Simulation summary

With r2SCAN ΔSCF on r2SCAN+rVV10 geometries, we obtain for an N atom (in a molecule with no bond to the surface; bonded to N and C) of intact adsorbed benzotriazole on α-cristobalite SiO2(101) with 2.4 OSiMe3 and 2.4 OH per nm² (coverage 0.61 per nm²) (remark: not checked against measurements; one of several forms of this termination) a core-level N 1s binding-energy shift (relative to N bonded to N and C in gaseous benzotriazole) of -0.64 eV, an initial-state part of the N 1s shift (relative to N bonded to N and C in gaseous benzotriazole) of 0.29 eV and a final-state (screening) part of the N 1s shift (relative to N bonded to N and C in gaseous benzotriazole) of -0.93 eV.
With DD-PBE0 on HSE06 geometries, we obtain for a pair made of a Ti substitutional on Hf and a vacancy on the O sublattice (Ti_{Hf}–V_{O}) in ferroelectric orthorhombic HfO2 (charge -2, spin 1, on the O site with 4 Hf at a mean 2.18 Å, about C1 symmetry, nucleus: Ti with 6 O at 2.19 to 2.36 Å, part of the defect and with the most spin) (remark: not checked against measurements; the electron may be partly the host's own) a quadrupole coupling eQVzz/h of ⁴⁷Ti of -27.0 MHz.